Simulation summary

| Crystal | Space group | Case | experiment | Theory | Remark | Result |
|---|---|---|---|---|---|---|
| NaEu2O3 | Immm | - | - | DFT-r2SCAN | - | ΔHf -2.83 eV/atom |
| LiAl(SO4)2 | P1 | - | - | DFT-r2SCAN | - | ΔHf -2.00 eV/atom |
| Co2AlSi2 | P3m1 | - | - | DFT-r2SCAN | - | ρ 5.55 g/cc; energy relative to the most stable decomposition products -24 meV atom⁻¹; atomization energy per atom 4.96 eV/atom; Fermi-level density of states 0.27 per eV per atom |
| Li3B4N5 | Cm | - | - | DFT-r2SCAN | - | ΔHf -1.01 eV/atom |
| IrVO4 | P21 | - | - | r2SCAN+rVV10 | - | ρ 8.55 g/cc; energy relative to the most stable decomposition products 34 meV atom⁻¹; atomization energy per atom 5.79 eV/atom |
| Cu5Al | P-62m | - | - | DFT-r2SCAN | - | bulk modulus B0 156 GPa |
| CuNi(BO3)F | Pc | - | - | a study of an altermagnet's splitting in HSE06 (with r2SCAN+U's k-mesh correction) | from a coarse k-mesh | mean AM spin splitting at the HSE06 level 0.016 eV |
| CsHfO2F | Pmma | - | - | DFT-HSE06 | - | theoretical smallest direct gap 5.33 eV |
| BiZnO2I | P4mm | - | - | r2SCAN+rVV10 | - | theoretical VBM–CBM gap 2.30 eV |
| antifluorite Na2S | - | - | formation enthalpy -364.8 kJ/mol (298 K) | DFT-PBE | - | ΔHf -1.08 eV/atom |
| Na2RaCdSb2 | Pmc21 | - | - | DFT-PBEsol | - | ΔHf -0.56 eV/atom |
| AgAs2O6 | C2/c | - | - | DFT-r2SCAN | - | ρ 5.91 g/cc; energy relative to the most stable decomposition products -30 meV atom⁻¹; atomization energy per atom 3.90 eV/atom |
| K2AuSb | Cmcm | - | - | DFT-HSE06 | - | theoretical VBM–CBM gap 1.46 eV |
| NaScV3O5 | Pmc2_1 | - | - | r2SCAN+U | - | ΔHf -2.52 eV/atom |
| wurtzite LiF | P63mc | - | LiF (Fm-3m): band gap 13.7 eV (single crystal, direct); LiF (rock salt, Fm-3m): density 2.639 g/cm³ (X-ray) | PBE0 | - | theoretical smallest direct gap 10.72 eV; ρ 2.16 g/cc |
| LiBaInSb2 | I-4m2 | element: Ba | - | PBEsol, harmonic | - | lowest non-acoustic phonon frequency at Γ using the PBEsol functional (negative values denote imaginary modes) 61 cm^-1; ω_max(Γ) (PBEsol, no NAC) 284 cm^-1; lowest cell-doubling zone-boundary phonon frequency from PBEsol (imaginary frequencies given as negative) 30 cm^-1; most negative phonon frequency (PBEsol, 0 if no imaginary modes) 0 cm^-1; maximum phonon frequency (PBEsol) 297 cm^-1; average phonon wavenumber in GGA-PBEsol 124 cm^-1 |